Computed values

CaYS₂ [P6₃/mmc] by hybrid DFT (HSE06) => density of states within about 0.2 eV of the Fermi level 0.328 states/eV per atom